Computed values

monoclinic Hg2InSe (space group No. 12) by r2SCAN+rVV10 => cell volume per atom 28.5 A^3/atom
hexagonal NiSn (space group No. 194) by DFT (r2SCAN) => volume-specific absorption cross-section σ_abs/V of a small sphere in H₂O (400–700 nm) 15 μm²/μm³, volume-specific absorption cross-section σ_abs/V of a small sphere in H₂O (700–1350 nm) 6.0 μm²/μm³
monoclinic Au2Bi3 (space group No. 15) by r2SCAN+rVV10 => imaginary dielectric function ε_2 (interband only) at 3 eV 10, imaginary dielectric function ε_2 (interband only) at 5 eV 4.5
monoclinic In2Y2Zn (space group No. 12) by DFT (r2SCAN) => saturation magnetization 0.053 T, spin polarization of the density of states at the Fermi level 28 %
Ni3S8 (space group R-3) by hybrid DFT (HSE06) => calculated E_g 0.00 eV
K3NaBe2F8 (space group P-3m1) by DFT (r2SCAN) => bulk modulus divided by modulus of rigidity 1.73, speed of longitudinal sound waves 5.08 km/s, v_t 2.90 km/s, average sound speed v_avg 3.23 km/s, Debye characteristic temperature 401 K, minimum lattice thermal conductivity 1.1 W/m-K
tetragonal Pd4RhSn3Sr2 (space group No. 115) by DFT (r2SCAN) => minimum palladium–tin bond distance d_min 2.64 Å, minimum rhodium–palladium bond distance d_min 2.71 Å, minimum strontium–palladium bond distance d_min 3.30 Å
tetragonal Au3Ca2CuGa4 (space group No. 115) by DFT (r2SCAN) => plasma energy 5.46 eV, Fermi velocity v_F (rms) 7.54 ×10⁵ m/s, interconnect figure of merit ρλ 12.8 ×10⁻¹⁶ Ω m², ħω_p,min 3.65 eV, max. plasma freq. 6.17 eV, resistivity–mean free path product along the best axis 10.0 ×10⁻¹⁶ Ω m²